At the PBEsol level, Cl atom adsorption on the (0001) surface of Ru in No. 194 (Cl adsorbed in an hcp hollow at the A-type step (close-packed, square microfacet), coordinated to 2 edge Ru and 1 terrace Ru, 1 Cl per 8.1 Å of step length, unreconstructed stepped (011̄9) surface, terraces averaging 10.5 Å in width between alternating A- and B-type steps) shows a z − z(unrelaxed step edge) of 1.79 Å, a lateral offset from the unrelaxed step edge toward the lower terrace of -0.60 Å and a minimum Cl-Ru distance of 2.41 Å.

According to PBEsol, the W solute atom at the (111) surface of Cu in No. 225 (W substituting for an edge Cu atom of the close-packed B-type step (triangular microfacet) on unreconstructed vicinal (332), terrace width 11.7 Å, one W per 7.6 Å of step) has a z − z(unrelaxed step edge) of -0.11 Å, a lateral offset from the unrelaxed step edge toward the lower terrace of -0.06 Å and a minimum W-Cu distance of 2.45 Å.